Calculated properties

HSE06 gives the In_Ge–V_Ge pair in germanium-I (at the measured lattice, charge -2, spin 1/2, about C2h symmetry, nucleus: Ge with 4 Ge at 2.44 to 2.46 Å, 2.46 Å from the atom with the most spin, mean of 4 alike) (remark: probably depends on the cell's size; sensitive to the k-mesh; rough, as it's sensitive to the k-mesh; the isotropic part lacks core polarization) a ⁷³Ge A-tensor principal component with the smallest absolute value of 0.09 MHz, a germanium-73 hyperfine tensor eigenvalue with the middle absolute value of -0.15 MHz and a principal component of A(⁷³Ge) with the largest absolute value of -4.35 MHz.